Calculated properties

Ge₆Os₇Zr₄ (#229) by DFT (r2SCAN) => crystal density 13.01 g/cm³, energy relative to competing phases -14 meV/atom, E_coh per atom 6.58 eV atom⁻¹, DOS at E_F 0.05 per eV per atom
K4Bi2S (C2/m) by r2SCAN+rVV10 => shear modulus 11 GPa, Young's modulus 28 GPa
Sn (P6222) by r2SCAN+rVV10 => formation energy 0.3 eV atom⁻¹; vs measured: Sn (gray tin, Fd-3m): formation enthalpy -2.1 kJ/mol (298.15 K, relative to white tin)
CdGeLiNaO₄ (#7) by hybrid DFT (HSE06) => calculated smallest direct band-gap energy E_g,dir 4.04 eV
Hf₃NOs₂Ta (#227), (111) slab by DFT (r2SCAN) => E_surf 2.6 J m⁻²
F₄₀Ge₂Mg₃Zn₁₅ (#6) by hybrid DFT (HSE06) => calculated band gap including spin-orbit coupling 4.84 eV, crystal density 4.51 g/cm³, energy relative to competing phases 39 meV/atom
In3Se4S (Cm) by r2SCAN+rVV10 => crystal density 5.33 g/cm³, energy relative to competing phases 65 meV/atom, E_coh per atom 3.32 eV atom⁻¹, DOS at E_F 0.36 per eV per atom
yttrium oxyselenide (Y₂O₂Se) (#164) by r2SCAN+rVV10 => crystal density 5.59 g/cm³, energy relative to competing phases -96 meV/atom, E_coh per atom 6.89 eV atom⁻¹
CrO₄₈Ti₂₃ (#1) by DFT (r2SCAN) => formation energy -3.3 eV atom⁻¹
Bi₄Cu₃La₃ (#220) by the study of doping limits (r2SCAN, against HSE06's band edges) => E_F − E_V at the p-type doping limit -0.43 eV, E_CBM − E_pin for n-type doping 0.22 eV
In2GeS4 (Imma) by r2SCAN+rVV10 => crystal density 4.45 g/cm³, energy relative to competing phases 86 meV/atom, E_coh per atom 3.65 eV atom⁻¹, DOS at E_F 0.02 per eV per atom
Cs2Cd2O3 (C2/m) by DD-r2SCANH with spin-orbit coupling => calculated band gap 3.1 eV
Ta2CN (P63/mmc) by DFT (r2SCAN) => formation energy -0.9 eV atom⁻¹
AlO₈TlW₂ (#164) by r2SCAN+rVV10 => shear modulus 31 GPa, Young's modulus 78 GPa
Mn3Pd6Pb (C2/m) by DFT (r2SCAN) => formation energy -0.4 eV atom⁻¹
Bi₂In₃O₈ (#12) by DFT (r2SCAN) (remark: the magnetic order is undecided) => total magnetic moment per atom 0.1 μB/atom